crystal & system & theory & remark & core-level C 1s binding-energy shift (relative to C bonded to 2 H, C and Zn in gaseous ZnEt2) [eV] \\
\hline
pristine MgO (100) facet & C atom (bonded to 2 H, C and Zn; one of 2 alike) of intact adsorbed ZnEt2, adsorbate coverage of 0.71 per nm² & HSE06 ΔSCF on r2SCAN+rVV10 geometries & not checked against measurements & -1.40 \\